Simulation summary

Y3Ag3Ga8 (space group Immm), (012) surface by GGA-PBEsol => work function 3.95 eV
CrNiTe4(100) surface (space group C2/m, #12) by r2SCAN+rVV10 => work function 5.09 eV
Au5Pd3(111) surface (space group Cmmm, #65) by RPBE => work function 4.98 eV
RhNi3Ge2(010) surface (space group Pmc2_1, #26), without spin polarization by r2SCAN meta-GGA => work function 4.78 eV
ordered Li2Mg0.5Hg0.5(10-10) surface (space group P-3m1, #164) by r2SCAN meta-GGA => work function 3.01 eV
Ta3Zr2Ge4(100) surface (space group P2_1/c, #14) by r2SCAN meta-GGA => work function 4.59 eV
ScPt2Si (space group Cmcm), (132) surface by r2SCAN+rVV10 => work function 4.16 eV
Th5As4Se(010) surface (space group Immm, #71) by r2SCAN+rVV10 => work function 3.06 eV